DFT results

At the PBEsol level, Os2Fe4GaSn in Amm2, no. 38 (+1.2% (010) biaxial strain) shows a longest center-to-vertex distance in the Os coordination polyhedron of 2.837 Å and a perpendicular strain ε_⊥ along the (010) normal of -0.995 %.
At the r2SCAN level, OsRuRh8 in P2/m, no. 10 (-1% (100) biaxial strain) shows a longest center-to-vertex distance in the Os coordination polyhedron of 2.690 Å and a perpendicular strain ε_⊥ along the (100) normal of 0.566 %.